r²SCAN+rVV10 gives SiMe3(NHSiMe3) adsorbed on fluorinated rutile SnO2(110), with 4.7 terminal F and 4.7 bridging F per nm² (coverage 0.78 per nm², intact) (remark: the gap nearly closes, so it's sensitive to the cell and method) a shortest nonbonded H···F distance between adsorbate H and surface F of 2.29 Å, a largest Si-N bond length change upon adsorption of 0.033 Å and a largest N-H bond length change upon adsorption of 0.012 Å.